Calculated properties

PdPt5Sb2 in Pbam
functional: r²SCAN
mean Bader basin volume (Pd): 15.5 Å³
mean Bader basin volume (Pt): 18.0 Å³
mean Bader basin volume (Sb): 15.8 Å³

Rh2PtIn3 in P-3m1
functional: r²SCAN
nearest neighbours (Rh–In): 2.75 Å
nearest neighbours (Pt–In): 2.80 Å